Computed values

* Sr$_{4}$BaS$_{5}$ in I4/mmm: PET-MAD-S 1.6 (machine-learned potential) bulk modulus B 51 GPa
* MgOF in C2/m: PBEsol+D3 formation energy from the elements -2.6 eV/atom